DFT (r2SCAN) gives tetragonal Na2U2SiO8F2 (space group I41/amd, No. 141) a mean Na Bader volume of 9.5 Å^3, a mean U Bader volume of 14.1 Å^3, a mean Si Bader volume of 2.8 Å^3, a mean O Bader volume of 17.4 Å^3 and a mean F Bader volume of 16.9 Å^3.
DFT (r2SCAN) predicts that monoclinic ScZr3N (space group P21/c, No. 14) has a mean Sc Bader volume of 15.3 Å^3, a mean Zr Bader volume of 23.4 Å^3 and a mean N Bader volume of 12.2 Å^3.
r2SCAN+rVV10 predicts that triclinic C22H16O (space group P-1, No. 2) has a mean C Bader volume of 10.5 Å^3, a mean H Bader volume of 6.5 Å^3 and a mean O Bader volume of 17.2 Å^3.
DFT (r2SCAN) gives monoclinic NiPdGe2 (space group P21/m, No. 11) a mean Ni Bader volume of 12.2 Å^3, a mean Pd Bader volume of 16.7 Å^3 and a mean Ge Bader volume of 15.0 Å^3.
DFT (r2SCAN) gives Co4NiIr4 (space group I4/mmm) a mean Co Bader volume of 10.1 Å^3, a mean Ni Bader volume of 9.8 Å^3 and a mean Ir Bader volume of 15.4 Å^3.
r2SCAN+rVV10 gives tetragonal LiRaPo2 (space group P4/nmm, No. 129) a mean Li Bader volume of 4.2 Å^3, a mean Ra Bader volume of 33.9 Å^3 and a mean Po Bader volume of 52.0 Å^3.
DFT (r2SCAN) gives LaY2ScSe4 (space group P2/m) a mean La Bader volume of 22.3 Å^3, a mean Y Bader volume of 16.3 Å^3, a mean Sc Bader volume of 12.9 Å^3 and a mean Se Bader volume of 31.6 Å^3.
DFT (r2SCAN) gives monoclinic Rb2KRuO4 (space group C2, No. 5) a mean Rb Bader volume of 26.3 Å^3, a mean K Bader volume of 20.0 Å^3, a mean Ru Bader volume of 14.6 Å^3 and a mean O Bader volume of 18.0 Å^3.
r2SCAN+rVV10 gives NH4BF4 (space group Pnma) a mean N Bader volume of 14.0 Å^3, a mean H Bader volume of 2.4 Å^3, a mean B Bader volume of 1.0 Å^3 and a mean F Bader volume of 14.9 Å^3.
DFT (r2SCAN) predicts that monoclinic Ca3Si4P6 (space group P21/m, No. 11) has a mean Ca Bader volume of 14.5 Å^3, a mean Si Bader volume of 11.2 Å^3 and a mean P Bader volume of 30.9 Å^3.
DFT (r2SCAN) gives monoclinic BaAu2(SO4)4 (space group C2/m, No. 12) a mean Ba Bader volume of 24.9 Å^3, a mean Au Bader volume of 20.4 Å^3, a mean S Bader volume of 3.6 Å^3 and a mean O Bader volume of 16.1 Å^3.
DFT (r2SCAN) gives In3Ga4 (space group I4/mmm) a mean In Bader volume of 24.1 Å^3 and a mean Ga Bader volume of 19.6 Å^3.
DFT (r2SCAN) predicts that orthorhombic Sc5MgAu6 (space group Immm, No. 71) has a mean Sc Bader volume of 10.8 Å^3, a mean Mg Bader volume of 6.4 Å^3 and a mean Au Bader volume of 28.2 Å^3.
DFT (r2SCAN) predicts that TiV8Mo3 (space group P3m1) has a mean Ti Bader volume of 10.7 Å^3, a mean V Bader volume of 12.8 Å^3 and a mean Mo Bader volume of 19.2 Å^3.
DFT (r2SCAN) predicts that trigonal NaAcRuH6 (space group P3m1, No. 156) has a mean Na Bader volume of 9.0 Å^3, a mean Ac Bader volume of 24.3 Å^3, a mean Ru Bader volume of 17.4 Å^3 and a mean H Bader volume of 8.3 Å^3.
DFT (r2SCAN) gives orthorhombic LaRuSn2 (space group Cmcm, No. 63) a mean La Bader volume of 24.1 Å^3, a mean Ru Bader volume of 23.1 Å^3 and a mean Sn Bader volume of 26.5 Å^3.
DFT (r2SCAN) gives Sr2MgRuO6 (space group Fm-3m) a mean Sr Bader volume of 15.8 Å^3, a mean Mg Bader volume of 4.3 Å^3, a mean Ru Bader volume of 8.9 Å^3 and a mean O Bader volume of 12.7 Å^3.
r2SCAN+U+rVV10 gives monoclinic Tl2MnBr2Cl2 (space group C2/m, No. 12) a mean Tl Bader volume of 31.5 Å^3, a mean Mn Bader volume of 12.0 Å^3, a mean Br Bader volume of 33.7 Å^3 and a mean Cl Bader volume of 30.5 Å^3.
r2SCAN+rVV10 gives C6H14F4N2O2Zr (space group P-1) a mean N Bader volume of 11.3 Å^3, a mean H Bader volume of 5.6 Å^3, a mean Zr Bader volume of 9.7 Å^3, a mean C Bader volume of 8.1 Å^3, a mean O Bader volume of 14.8 Å^3 and a mean F Bader volume of 15.8 Å^3.
DFT (r2SCAN) gives LaVSi3 (space group P63/mmc) a mean La Bader volume of 20.0 Å^3, a mean V Bader volume of 11.7 Å^3 and a mean Si Bader volume of 19.9 Å^3.
DFT (r2SCAN) gives silver subfluoride (Ag2F) (space group P-3m1, No. 164) a mean Ag Bader volume of 16.6 Å^3 and a mean F Bader volume of 11.3 Å^3.
DFT (r2SCAN) gives rhombohedral Y3MnCo8 (space group R3m, No. 160) a mean Y Bader volume of 14.1 Å^3, a mean Mn Bader volume of 14.1 Å^3 and a mean Co Bader volume of 15.1 Å^3.
r2SCAN+rVV10 predicts that Sn2TeSe3 (space group Pmn21) has a mean Sn Bader volume of 17.7 Å^3, a mean Te Bader volume of 36.4 Å^3 and a mean Se Bader volume of 31.7 Å^3.
DFT (r2SCAN) predicts that tetragonal Pd12Sn3As (space group P4/mmm, No. 123) has a mean Pd Bader volume of 15.9 Å^3, a mean Sn Bader volume of 15.5 Å^3 and a mean As Bader volume of 15.5 Å^3.